diamond cubic silicon, Sc_i, charge 0, spin 3/2, about Td symmetry, nucleus: Si with 4 Si at 2.35 to 2.36 Å, 5.96 Å from the atom with the most spin, mean of 12 alike by DD-PBE0 on HSE06 geometries (remark: the ground state is unsure; sensitive to the k-mesh; the isotropic part lacks core polarization) -> Fermi-contact hyperfine coupling a for silicon-29 -5.95 MHz, axial component b of the ²⁹Si hyperfine tensor (A∥ = a + 2b) -0.19 MHz
quartz (silica) in P3221, trigonal, As_Si, charge 0, spin 1/2, about C2 symmetry, nucleus: Si with 4 O at 1.61 to 1.62 Å, 3.09 Å from the atom with the most spin, mean of 2 alike by PBEsol on HSE06 geometries (remark: this charge is never the stable one; the isotropic part lacks core polarization) -> Fermi-contact hyperfine coupling a for silicon-29 2.17 MHz, axial component b of the ²⁹Si hyperfine tensor (A∥ = a + 2b) -1.52 MHz
4H-silicon carbide, (O_C + Va_C) complex, 4H polytype, charge -1, spin 1/2, on the hexagonal site of C and the quasi-cubic site of C, about Cs symmetry, nucleus: Si with 3 C at 1.89 to 1.94 Å and 1 Si at 2.30 Å, 2.3 Å from the atom with the most spin by DD-PBE0 on HSE06 geometries (remark: the isotropic part lacks core polarization) -> Fermi-contact hyperfine coupling a for silicon-29 21.2 MHz, axial component b of the ²⁹Si hyperfine tensor (A∥ = a + 2b) 1.49 MHz
beta-silicon nitride, (Ti_Si + Va_N) complex, charge -3, spin 1, on the N site with 3 Si at a mean 1.74 Å, about Cs symmetry, nucleus: Si with 4 N at 1.67 to 1.74 Å, 4.96 Å from the atom with the most spin, mean of 2 alike by HSE06 (remark: the ground state is unsure; the isotropic part lacks core polarization) -> Fermi-contact hyperfine coupling a for silicon-29 -7.63 MHz, axial component b of the ²⁹Si hyperfine tensor (A∥ = a + 2b) -0.51 MHz